According to PET-MAD-S 1.6 (machine-learned potential), ScTi2Sb (001) (Cmcm) (8.0 Å film) has a surface formation energy of 1.70 J/m².

At the DFT (PBEsol) level, the (110) surface of La2AuGe (P4/mmm) (7.7 Å film) shows a surface formation energy of 0.82 J/m².